Simulation summary

| crystal | symmetry | case | method | remark | result |
|---|---|---|---|---|---|
| Al1 Au3 | R$\bar{3}$m | - | HSE06 | - | formation enthalpy -0.18 eV atom⁻¹ |
| Ni2CuAl | I4/mmm | +0.5% biaxial strain in the (001) plane | HSE06 | - | frequency of the lowest Γ-point optical mode (negative values denote imaginary frequencies) 194.4 cm^-1 |
| Sb1 Sc2 Te1 | P4/mmm | - | PET-OMat-S (machine-learned potential) | - | VRH shear modulus G 31.66 GPa; polycrystalline Young's modulus (Hill) 81.64 GPa; total energy with respect to the R$\bar{3}$m structure 9.35 meV per atom; Poisson's ratio ν$_{H}$ in the Hill approximation 0.289; longitudinal acoustic velocity (polycrystalline average) 4.397 km s⁻¹; polycrystalline shear wave velocity 2.395 km s⁻¹ |
| Ca1 Ga1 Ti1 Zn1 | F$\bar{4}$3m | - | HSE06 | - | calculated band gap 0.00 eV |
| Mg2 Nb1 O6 Y1 | R3 | - | r2SCAN | without LO-TO splitting | highest optical phonon frequency at Γ 740 cm^-1 |
| Al1 V2 | Cmcm | at 3 GPa | PBEsol | - | volume per atom 13.4 Å^3/atom |
| SnTe (tin telluride) | Pnma | at 3 GPa | r²SCAN+rVV10 | - | frequency of the lowest Γ-point optical mode (negative values denote imaginary frequencies) 24.41 cm^-1 |
| Au1 Ca1 Ga1 La1 | F$\bar{4}$3m | - | r2SCAN | without LO-TO splitting | highest optical phonon frequency at Γ 170 cm^-1 |
| CsYHgBr6 | P312 | at 3 GPa | PET-OMAD-S+D3(BJ) (machine-learned potential) | - | volume per atom 31.8 Å^3/atom |
| Al1 Ga2 N5 Y2 | R$\bar{3}$m | - | PET-OMat-S (machine-learned potential) | - | frequency of the lowest Γ-point optical mode (negative values denote imaginary frequencies) -184.8 cm^-1 |
| ZrSiO$_{4}$ (zirconium silicate) | I4$_{1}$/amd | under biaxial strain of +1% in the (110) plane | HSE06 | - | calculated lowest direct bandgap 6.737 eV |
| Cd1 Ge1 Na2 S2 Se2 | C2 | - | PBEsol | - | direction-averaged hole mass m$_{h}$ (harmonic mean) 0.790 mₑ; VRH shear modulus G 11.56 GPa; polycrystalline Young's modulus (Hill) 30.57 GPa; maximum zone-centre phonon frequency ω$_{max}$ of the modelled cell 368.2 cm^-1; energy of mixing ΔE$_{mix}$ (reference states: Na$_{2}$CdGeSe$_{4}$ and Na$_{2}$CdGeS$_{4}$, both in space group I$\bar{4}$2m) 3.751 meV per atom; Poisson's ratio ν$_{H}$ in the Hill approximation 0.323 |
| Al1 B4 Zr1 | Pmmm | SL with (m, n) = (1, 1) | PBEsol | - | electronic density of states near the Fermi level (within about 0.4 eV) 0.156 states/eV per atom; VRH shear modulus G 146.3 GPa; polycrystalline Young's modulus (Hill) 361.2 GPa; direction-averaged ω$_{p}$ 5.347 eV; (ρλ)_avg over directions 14.66 10⁻¹⁶ Ω m²; Poisson's ratio ν$_{H}$ in the Hill approximation 0.234 |
| H6 Rb3 Rh1 | Fm$\bar{3}$m | -2.4% uniaxial strain parallel to [110] | MACE-MPA-0 (machine-learned potential) | - | volume per atom 15.9 Å^3/atom |
| Fe1 Ga1 | Pm$\bar{3}$m | - | SevenNet-0 (machine-learned potential) | - | bulk modulus B$_{0}$ 113 GPa |
| Mg4 S2 Se1 Te2 Zn1 | Cm | - | r2SCAN | - | relative permittivity ε$_{r}$ (electronic contribution, averaged over directions) 4.825; isotropically averaged refractive index n(λ → ∞) 2.197 |